Crystal	Space group	Method	Result	observed
rhombohedral Ti2CSi	No. 166	PET-MAD-S 1.6 (machine-learned potential)	elastic constant C44 109.5 GPa; Poisson's ratio (Hill average) 0.210; longitudinal speed of sound in a polycrystal 8.117 km/s; transverse speed of sound in a polycrystal 4.919 km/s; elastic Debye temperature 687.6 K	-
Na2TaNbO6	R3	SevenNet-0+D3(BJ) (machine-learned potential)	elastic constant C44 46.07 GPa	-
hexagonal WSn2	No. 181	MACE-MPA-0 (machine-learned potential)	elastic constant C44 37.14 GPa	-
rutile TiO2	No. 136	PET-OMat-S (machine-learned potential)	elastic constant C44 116.4 GPa; Poisson's ratio (Hill average) 0.276; longitudinal speed of sound in a polycrystal 9.297 km/s; transverse speed of sound in a polycrystal 5.172 km/s; elastic Debye temperature 778.2 K	C44 124 GPa (rutile, 298 K), Poisson's ratio 0.28 (rutile), longitudinal speed of sound 9.27 km/s (rutile, polycrystal), transverse speed of sound 5.076 km/s (rutile, single crystal, 298 K, Hill average from single-crystal constants, Brillouin scattering), Debye temperature 760 K (rutile)
tetragonal Fe3Ag2Co3Ga2	No. 99	MACE-MPA-0 (machine-learned potential)	elastic constant C44 43.50 GPa	-
tetragonal Ti2HfCN2	No. 139	PET-MAD-S 1.6 (machine-learned potential)	elastic constant C44 131.8 GPa; Poisson's ratio (Hill average) 0.241; longitudinal speed of sound in a polycrystal 7.599 km/s; transverse speed of sound in a polycrystal 4.438 km/s; elastic Debye temperature 666.7 K	-
trigonal Cd2HgSe3	No. 156	PBEsol+D3(BJ)	elastic constant C44 9.71 GPa; Poisson's ratio (Hill average) 0.411; longitudinal speed of sound in a polycrystal 3.435 km/s; transverse speed of sound in a polycrystal 1.335 km/s; elastic Debye temperature 149.7 K	-
rhombohedral ScAlO3	No. 161	SevenNet-0 (machine-learned potential)	elastic constant C44 95.63 GPa; Poisson's ratio (Hill average) 0.281; longitudinal speed of sound in a polycrystal 8.849 km/s; transverse speed of sound in a polycrystal 4.885 km/s; elastic Debye temperature 750.8 K	ScAlO3 (Pnma): longitudinal speed of sound 9.25 km/s (polycrystal, bulk density 4.15 g/cm3); ScAlO3 (perovskite, Pnma): transverse speed of sound 5.72 km/s (isotropic aggregate)